Formula; Space group; Case; Theory; Remark; Result
monoclinic ZrO2; P21/c, #14; Ir_{Zr}, q = -1; r2SCAN; such values missed their lab check, which had only other elements; "initial-state Zr 3d binding-energy shift from the perfect crystal (one atom 3.1 Å from the defect's centre) -0.12 eV; initial-state Zr 3d binding-energy shift from the perfect crystal (one atom 3.3 Å from the defect's centre) -0.15 eV; initial-state Zr 3d binding-energy shift from the perfect crystal (mean over 2 atoms 3.4 Å from the defect's centre) -0.15 eV; initial-state Zr 3d binding-energy shift from the perfect crystal (one atom 3.6 Å from the defect's centre) -0.27 eV; initial-state Zr 3d binding-energy shift from the perfect crystal (one atom 3.7 Å from the defect's centre) -0.37 eV; initial-state Zr 3d binding-energy shift from the perfect crystal (one atom 3.8 Å from the defect's centre) -0.36 eV"
loss of one Cl atom from adsorbed SiCl2 to the Mo(110) surface, leaving SiCl* and Cl*, at a silicon precoverage of 14.3 atoms per nm²; -; cell cross-section 1.12 nm^2; harmonic transition-state theory on optB88-vdW//rev-vdW-DF2; the same calculation in rev-vdW-DF2 missed its lab check on clean surfaces' barriers; "log10 of the backward rate constant in s⁻¹ (300 °C, per site at unit coverages) 6.4; log10 of the reaction probability per collision from the gas (300 °C) 0.0"
gas-phase electron-impact dissociative ionization e + MoHF3 → MoHF2⁺ + F + 2e; -; -; PBE0-D3(BJ)//ωB97X-D3(BJ); not checked against measurements; thermochemical threshold energy at 0 K 14.14 eV
MoN(PF3)* on the Mo/N-terminated β-Mo2N(001) surface; -; -; rev-vdW-DF2; this method missed its lab check; formation energy (against Mo(s), HF(g), PH3(g), NH3(g) and H2(g)) -1.58 eV
Ti; P63/mmc, #194; manganese on the titanium site at the prism-plane a-type edge dislocation, dislocation with 1/3⟨11-20⟩ Burgers vector on the (1-100) slip plane, line sense along [0001], supercell length 9.2 Å per defect along the line; PBEsol; -; "distance from Mn to its nearest atom (at the core) 2.3 Å; Löwdin charge of Mn (at the core) 0.05 e; distance of its best site from the core's centre 1.5 Å; excess Voronoi volume of its best site in the clean core -4.4 %"
the gas-phase dissociation ZrHF2 → ZrHF + F; -; -; PBE0-D3(BJ)//ωB97X-D3(BJ); not checked against measurements; bond dissociation energy at 0 K 6.76 eV
polar orthorhombic (Pca21) HfO2 with Ba on 3.12% of the cation sites and compensating vacancies on 1.56% of the O sites; -; (001) film at +3% biaxial strain, one quasi-random Hf31BaO63 cell, uniform polarization reversal with oxygen crossing the cation planes, through Pbcm; PBEsol; "the same calculation in r2SCAN+rVV10 missed its lab check; real films switch at far lower fields"; "intrinsic coercive field from the path's steepest slope (forward) 17.2 MV/cm; intrinsic coercive field from the path's steepest slope (backward) 16.7 MV/cm"
hydroxylated α-cristobalite SiO2(101) (single silanols, 4.9 OH/nm²); -; "Hf atom (in H2HfI2N; bonded to N and 2 I, and to 2 O of the surface) of the adsorbed product of the step O-HfI3* + NH3 → O-HfI2(NH2)* + HI (earlier: HfI4 binds at O-H and loses I as HI), surface concentration Γ = 0.61 nm⁻²"; r2SCAN ΔSCF on r2SCAN+rVV10 geometries; "not checked against measurements; the product may have lower forms; less sure for a transition metal in a compound"; "core-level Hf 4f7/2 binding-energy shift (relative to Hf bonded to 4 I in gaseous HfI4) -0.58 eV; initial-state part of the Hf 4f7/2 shift (relative to Hf bonded to 4 I in gaseous HfI4) -0.55 eV; final-state (screening) part of the Hf 4f7/2 shift (relative to Hf bonded to 4 I in gaseous HfI4) -0.03 eV"
rutile TiO2 with 1 Be for Ti and 2 F for O in 16 formula units; -; lowest arrangement found, stress-free, space group P1; r2SCAN+rVV10; "not checked against measurements; the rutile cell is partly reconstructed; the rutile cell can't hold a distortion that may lower it"; "effective coordination number of Be 3.7; largest displacement of Be from its ideal site 1.50 Å; largest displacement of O from its ideal site 0.27 Å; largest displacement of F from its ideal site 0.19 Å"
bare α-Al2O3(0001); -; ordered monolayer of the amine C6H7N (R-NH2 → RNH2*, R = phenyl), 3.41 molecules per nm², 2 per cell; rev-vdW-DF2; not checked against measurements; "reaction energy per molecule (from the uncoated surface and the gas, negative if favourable) -1.83 eV; reaction energy per area (from the uncoated surface and the gas, negative if favourable) -6.2 eV/nm²"
ZnGaInO4; P2/m, #10; V_{O}-V_{In} associate, cation-ordered, In site with 6 O neighbours (mean 2.19 Å) and O site with 3 In + 1 Zn neighbours (mean 2.12 Å), moment 1 μB in charge state +2 and 2 μB in charge state +1, metastable configuration at charge +2; HISS + one-dimensional multiphonon theory with HSE06 coupling; "may be a broken-symmetry spin state; one charge is never the lowest (negative U); from an extrapolated curve; such values missed their lab check badly, and real capture can be far faster"; direct multiphonon capture cross-section at 300 K (hole capture at charge +1) 4.3e-20 cm²
isolated system of one neutral calcium atom and one neutral tungsten atom; -; lowest-energy electronic solution found, vs. two non-interacting atoms; scalar-relativistic Hartree-Fock; not checked against measurements; "interaction energy (0.3 Å apart) 8439.8 eV; interaction energy (0.35 Å apart) 5636.1 eV; interaction energy (0.4 Å apart) 3870.8 eV; interaction energy (0.45 Å apart) 2708.6 eV; interaction energy (0.5 Å apart) 1942.6 eV; interaction energy (0.6 Å apart) 1073.1 eV"
Al(111) with adsorbed H2S and no other surface species or termination layer; -; molecular adsorbate, areal density 0.91 nm⁻²; r2SCAN+rVV10; -; "shortest bond from adsorbate S to surface Al 2.75 Å; largest change in S-H bond length on adsorption 0.007 Å"
gaseous SF6; -; name: sulfur hexafluoride; B2GP-PLYP-D3(BJ)//ωB97X-D3(BJ); -; adiabatic electron affinity 1.37 eV
amorphous Si3N4 bearing 4.3 fluorine atoms and 4.3 NH groups per square nanometer; -; RuO4 adsorbed, simulation cell cross-section 1.16 nm²; optB88-vdW//r2SCAN+rVV10; "not checked against measurements; one patch of a glass that a learned potential made; the slab has a lower form"; molecular adsorption energy (negative if bound) -0.62 eV
clean Ru(0001) surface; -; "bis(2,4-dimethylpentadienyl)ruthenium adsorbed on a full inhibitor layer of aniline (bound by aniline → C6H6N* + ½ H2; 1.9 per nm²), less one molecule per cell,, surface cell area 1.57 nm², p = 10 Pa"; transition-state theory on r2SCAN+rVV10; "not checked against measurements; with estimated vibrations"; log10 of the equilibrium fractional coverage by the intact molecule, ignoring reactions (250 °C) 0.0
Y3Ge5; Fdd2, #43; r2SCAN cell and atomic positions, with b > c > a; r2SCAN + Boltzmann transport with a constant mean free path; "this method missed its lab check; the bands' parts of the mean Hall coefficient nearly cancel, so unequal scattering could change even its sign; so anisotropic that a polycrystal's value can lie far from the mean"; "apparent carrier density from the size of the mean Hall coefficient at 295 K 1.19 ×10²² cm⁻³; Hall mobility at 295 K per nm of mean free path 1.66 cm²/(V s)"
AlN; -; Ge_{Al}, q = +1; r2SCAN; -; displacement of Ge from the lattice site 0.00 Å
Si; -; Hf_{Si}, charge-neutral defect, Hf displaced from the lattice site after relaxation; r2SCAN + T-matrix; not checked against measurements; resonant phonon-scattering frequency 1.2 THz
initially bare TiN(100), after adsorbing 1.4 H per nm²; -; reaction H(g) → H(surface), 0.71 nm² cell; rev-vdW-DF2//r2SCAN+rVV10; not checked against measurements; mean reaction energy (from zero up to this coverage) -2.17 eV
interstitially incorporated Ni in amorphous Al2O3; -; charge +2 e, most stable site in each amorphous cell, cell-averaged; r2SCAN; a learned potential made the glass; "Bader charge of Ni 1.20 e; net spin moment 1.5 μB"
borophosphosilicate glass with a 3:2:14 molar ratio of boron to phosphorus to silicon (model composition Si28B6P4O75); -; reaction B-O + HF → B-F + H-O of one molecule with one B-O bond, one reaction site chosen for a low transition state: 1.36 Å bond, attacked B 3-fold coordinated by O, leaving O linked to 1 B and 1 Si at 139° from the bond; transition-state theory on r2SCAN+rVV10; "not checked against measurements; the glass is a bond-switching model; may be several orders of magnitude too high; the attacked bond doesn't fully break; no tunnelling or back reaction"; "log10 of the rate constant in s⁻¹ (once the molecule is beside the bond, 25 °C) -3.2; log10 of the rate per bond in s⁻¹ (in equilibrium with the gas at 1 bar, 25 °C) -3.3"
Mo_6/ML-WSe2 (ML = monolayer); -; lowest-energy flat-lying configuration; r2SCAN+rVV10; the program warned about an electronic state; "shortest Mo-Mo distance within the cluster 2.12 Å; shortest distance to a surface Se atom 2.52 Å; net Bader charge on the cluster 1.06 e; net Hirshfeld spin moment on the cluster 0.5 μB; adhesion energy against the free cluster frozen in this shape (positive if bound) 3.58 eV"
gas-phase dissociative ionization e⁻ + WOCl4(PMe3) → WOCl3(PMe3) + Cl⁺ + 2 e⁻; -; -; r2SCAN-D4//ωB97X-D3(BJ); not checked against measurements; thermochemical threshold energy at 0 K 15.46 eV
surface reaction MoF6(ads) + SiI3(ads) → MoF5(ads) + SiFI3(ads) on Si-terminated Mo3Si(110); -; -; harmonic transition-state theory on RPBE//rev-vdW-DF2; further bonds break past the saddle; "log10 of the forward rate constant in s⁻¹ (200 °C, per site at unit coverages) -8.8; log10 of the forward rate constant in s⁻¹ (300 °C, per site at unit coverages) -5.2; log10 of the forward rate constant in s⁻¹ (400 °C, per site at unit coverages) -2.7; log10 of the backward rate constant in s⁻¹ (300 °C, per site at unit coverages) -7.4"
B2 OsSi; -; -; PBEsol + Boltzmann transport; the same calculation in r2SCAN missed its lab check; "electron mean free path at 295 K, as ρλ over the phonon-limited resistivity 36.8 nm; current-weighted electron mean free path at 295 K 42.3 nm"
a bilayer of H-WSTe (Te-W-S from the bottom) on WSe2 in AbA CaC stacking; -; sites lettered from the bottom, anions in capitals, strained to a common lattice; rev-vdW-DF2; not checked against measurements; "valence band maximum relative to the vacuum above -6.000 eV; conduction band minimum relative to the vacuum above -5.080 eV"
gas-phase dissociative ionization e⁻ + MgH(vinyl) → Mg(vinyl)⁺ + H + 2 e⁻; -; -; PBE0-D3(BJ)//ωB97X-D3(BJ); not checked against measurements; thermochemical threshold energy at 0 K 9.55 eV
C; Fd-3m, #227; O_{C}, charge +1, spin 1/2, about C3v symmetry, nucleus: C with 3 C at 1.48 Å, with the most spin; r2SCAN on HSE06 geometries; -; net spin on the atom (in its Voronoi cell) 0.671 electrons
bixbyite In2O3; -; Nb_{In}, In site with C2 symmetry, charge state +2, free-carrier scattering neglected, defect concentration 1 × 10²⁰ cm⁻³; PBEsol (partly with r2SCAN force constants) + T-matrix and Boltzmann transport; "the same calculation in r2SCAN missed its lab check on dopants that give free carriers; the defect's scattering is probably a little low"; lattice thermal conductivity at 300 K (with only the defect's force-constant change) 11.7 W/(m K)
gas-phase ion-pair dissociation e⁻ + CH2ClBr → CH2Br⁺ + Cl⁻ + e⁻; -; -; B2GP-PLYP-D3(BJ)//ωB97X-D3(BJ); not checked against measurements; thermochemical threshold energy at 0 K 8.35 eV
AlRu; Pm-3m, #221; B substituting for Ru in an off-center position; LAK + defect scattering theory; not checked against measurements; residual resistivity in the dilute limit 9.82 μΩ cm per at.%